A Cu substitutional on Zr in ferroelectric orthorhombic zirconia was studied in r2SCAN with HSE06 band edges (remark: this method missed its lab check), where its lowest stable charge equals -3 e.

Gd on Ge's site in diamond-cubic Ge (Fd-3m) was studied in DD-RSH-CAM (remark: this method missed its lab check), where its lowest stable charge equals -1 e.

Within DFT-HSE06, a C substitutional on Hf in HZO (P21) (ordered phase of the alloy) (remark: a further charge may be stable) is found to have a lowest stable charge of -4 e.

Within DD-RSH-CAM, an Al interstitial in trigonal tellurium (remark: a lower state may be missing; a further charge may be stable; this method missed its lab check) is found to have a lowest stable charge of 0.00 e.

Within DD-RSH-CAM, an Au substitutional on Si in beta-silicon nitride (P63/m) is found to have a lowest stable charge of -3 e.

A Pt substitutional on Mo in 2H-molybdenum disulfide (P63/mmc) was studied in DFT-HSE06 (remark: a charge may not be stable), where its lowest stable charge equals -2 e.

Within DFT-HSE06, a Co interstitial in rhombohedral aluminum fluoride (remark: a lower state may be missing; a charge may not be stable; this method missed its lab check) is found to have a lowest stable charge of -2 e.

Er on Sb's site in orthorhombic Sb2Se3 (Pnma) (on the 4c site with 6 Se neighbours at a mean 2.95 Å) was studied in DFT-HSE06 (remark: a charge may not be stable), where its lowest stable charge equals -2 e.

Within r2SCAN with HSE06 band edges, a Mo substitutional on Si in hafnium silicate (I41/amd) (remark: a further charge may be stable; the carriers may be the host's own; a charge may not be stable) is found to have a lowest stable charge of -4 e.

Within DD-RSH-CAM, a Rh substitutional on Sn in rutile tin dioxide (P42/mnm) (remark: a further charge may be stable) is found to have a lowest stable charge of -1 e.

Within DD-RSH-CAM, a Ge substitutional on S in greenockite (cadmium sulfide) (remark: a further charge may be stable; a charge may not be stable) is found to have a lowest stable charge of -2 e.

A La substitutional on Ta in B-tantalum pentoxide was studied in r2SCAN with HSE06 band edges, where its lowest stable charge equals -2 e.

Within r2SCAN+rVV10 with HSE06 band edges, a Cu interstitial in zinc telluride (remark: a lower state may be missing; the guest may have taken a host atom's site; a further charge may be stable) is found to have a lowest stable charge of -1 e.

A Na substitutional on Zn in indium gallium zinc oxide (R3m) was studied in DFT-HSE06 (remark: a lower state may be missing; a further charge may be stable; not checked against measurements), where its lowest stable charge equals -1 e.

Co on In's site in zinc-blende InP (F-43m) was studied in r2SCAN+rVV10 with HSE06 band edges (remark: a further charge may be stable; this method missed its lab check), where its lowest stable charge equals -1 e.

Within r2SCAN with HSE06 band edges, a Ce substitutional on Si in quartz (silica) (P3221) (remark: not checked against measurements) is found to have a lowest stable charge of -1 e.

Within DD-RSH-CAM, vanadium (V, which isn't a vacancy) on Ge's site in cristobalite-like GeSe2 (I-42d) (remark: a charge may not be stable; a further charge may be stable; this method missed its lab check) is found to have a lowest stable charge of -3 e.

Within r2SCAN with HSE06 band edges, a B interstitial in silicon (remark: a lower state may be missing; a further charge may be stable) is found to have a lowest stable charge of -1 e.

A Cu interstitial in tetragonal lead titanate (P4mm) was studied in DFT-HSE06 (remark: a lower state may be missing; a further charge may be stable; this method missed its lab check), where its lowest stable charge equals 0.00 e.

Ga on C's site in 3C-SiC (F-43m) was studied in r2SCAN with HSE06 band edges (remark: this method missed its lab check), where its lowest stable charge equals -1 e.

A Ba substitutional on W in 2H-tungsten diselenide was studied in r2SCAN+rVV10 with HSE06 band edges, where its lowest stable charge equals -2 e.

A Zr substitutional on B in Al7 B1 N8 (Cm) (ordered phase of the alloy) was studied in DFT-HSE06 (remark: a charge may not be stable; the carriers may be the host's own; this method missed its lab check), where its lowest stable charge equals -2 e.

A Ba substitutional on Ge in zinc-blende GeSi was studied in r2SCAN with HSE06 band edges (remark: a further charge may be stable; a charge may not be stable), where its lowest stable charge equals -2 e.

Within r2SCAN with HSE06 band edges, interstitial Fe in zinc-blende GaAs (F-43m) (remark: a lower state may be missing) is found to have a lowest stable charge of 0.00 e.

Within DD-RSH-CAM, an Y substitutional on Al in alpha-alumina is found to have a lowest stable charge of -2 e.

Within DD-RSH-CAM, B on Ca's site in CaF2 (Fm-3m) (remark: a lower state may be missing; a further charge may be stable; this method missed its lab check) is found to have a lowest stable charge of -5 e.

Within DFT-HSE06, a Cu interstitial in ζ-niobium pentoxide (remark: a lower state may be missing; this method missed its lab check) is found to have a lowest stable charge of 0.00 e.

A Mo interstitial in indium arsenide was studied in DFT-HSE06 (remark: a lower state may be missing; a further charge may be stable; this method missed its lab check), where its lowest stable charge equals 0.00 e.

Interstitial Si in zinc-blende ZnSe (F-43m) was studied in r2SCAN with HSE06 band edges (remark: a lower state may be missing; a charge may not be stable), where its lowest stable charge equals -1 e.

A Mn substitutional on In in c-indium oxide (at the 24d position, 6 × O at ⟨d⟩ = 2.19 Å) was studied in r2SCAN with HSE06 band edges (remark: a lower state may be missing; a further charge may be stable; this method missed its lab check), where its lowest stable charge equals 0.00 e.

Within DFT-HSE06, Pt on Ge's site in GeSi3 (P-4m2) (an ordered alloy) (remark: a charge may not be stable; this method missed its lab check) is found to have a lowest stable charge of -1 e.

Within DFT-HSE06, interstitial Al in β-MoSi2 (P6222) (remark: a further charge may be stable; a lower state may be missing; this method missed its lab check) is found to have a lowest stable charge of 0.00 e.